First-principles data

## LaY2Ag6 (P6/mmm)
r²SCAN results
electronic DOS at the Fermi energy: 0.75 per eV per atom